First-principles data

Compound & Symmetry & System & Method & Remark & Result \\
\hline
TiSn$_3$S$_4$Se$_4$ & P3m1, No. 156 & under biaxial strain of +1.5% in the (0001) plane, other dimensions fixed & PBE+D3(BJ) & doubtful: the gap is so narrow that the bands may be inverted & average electron effective mass 0.58 mₑ \\
diphosphorus triselenide & - & isolated sheet & DFT-PBEsol & - & valence band maximum below the vacuum level 5.4 eV \\
HgZn$_3$Se$_4$ & P3m1, No. 156 & - & DFT-r2SCAN & - & average electron effective mass 0.09 mₑ \\
Si$_4$Ge$_2$CSn & P3m1, No. 156 & 8% unlike-species pairs, P3m1 ordering & GFN1-xTB (tight binding) & - & mean density of states in a window of roughly ±0.4 eV centred on E$_F$ 0.207 states/eV per atom; relative energy vs. the P3m1 ordering with 31% heteroatomic pairs -104.9 meV/atom \\